Simulation summary

[optB88-vdW] CuAuYSi2, (100) slab, about 10 Å thick: work function = 4.47 eV
[DFT (r2SCAN)] LaAuSn (P63mc), (11-20) surface, 9.5 Å film: work function = 3.45 eV
[rVV10] V2Pt3Se5Te5 (Cm), sheet, 1 layer (remark: doubtful): work function = 4.81 eV
[r²SCAN+rVV10] hexagonal InNi2Y(10-10) surface (P63/mmc), 11.3 Å film: work function = 3.54 eV